| crystal | symmetry | system | method | transverse strain (along [2-1-10], at 13.8% tensile strain) [%] | transverse strain (along [2-1-10], at 15% tensile strain) [%] |
|---|---|---|---|---|---|
| aluminum nitride AlN | P63mc, No. 186 | ordered alloy formed by replacing 1 out of every 8 Al atoms with Y, wurtzite structure, neutral Al7YN8 cell of symmetry P3m1, in tension along [0001], other stresses relaxed | DFT-r2SCAN | -2.1 | -2.1 |